Computed values

PBEsol run on CoCu5Al4 (C2/m) (remark: without LO-TO splitting) finished: highest optical phonon frequency at Γ = 391 cm⁻¹
PBEsol run on Ir2CoZn (R3m) (remark: without LO-TO splitting) finished: highest optical phonon frequency at Γ = 285 cm⁻¹
PBEsol run on thallium copper zirconium sulfide Tl₂Cu₂ZrS₄ (No. 12) (remark: without LO-TO splitting) finished: highest optical phonon frequency at Γ = 320 cm⁻¹
PBEsol run on indium tantalum oxide InTaO₃ (No. 12) (remark: without LO-TO splitting) finished: highest optical phonon frequency at Γ = 905 cm⁻¹
PET-OMat-S (machine-learned potential) run on silver zinc vanadium oxide AgZnVO₄ (No. 82) (remark: without LO-TO splitting) finished: highest optical phonon frequency at Γ = 804 cm⁻¹
PBEsol run on intermetallic Ta₂NiAl₃ (No. 194) (remark: without LO-TO splitting) finished: highest optical phonon frequency at Γ = 552 cm⁻¹
PBEsol run on intermetallic Fe₂Pt₃Al (No. 65) (remark: without LO-TO splitting) finished: highest optical phonon frequency at Γ = 326 cm⁻¹
PET-OMat-S (machine-learned potential) run on intermetallic W₄Ni₉ (No. 166) (remark: without LO-TO splitting) finished: highest optical phonon frequency at Γ = 421 cm⁻¹
PET-OMAD-S (machine-learned potential) run on rubidium gold sulfide RbAuS₂ (No. 63) (remark: without LO-TO splitting) finished: highest optical phonon frequency at Γ = 343 cm⁻¹
PET-MAD-S 1.6 (machine-learned potential) run on intermetallic ZrTa₂ (No. 194) (remark: without LO-TO splitting) finished: highest optical phonon frequency at Γ = 199 cm⁻¹
SevenNet-0 (machine-learned potential) run on lithium niobium vanadium selenide Li₂NbVSe₄ (No. 187) (remark: without LO-TO splitting) finished: highest optical phonon frequency at Γ = 301 cm⁻¹
PBEsol run on intermetallic La₃Rh₂NiSn₃ (No. 189) (remark: without LO-TO splitting) finished: highest optical phonon frequency at Γ = 193 cm⁻¹